First-principles data

Calculations on Ti5VNiPd [Pmm2] with PBEsol yield a calculated band gap of 0.0 eV.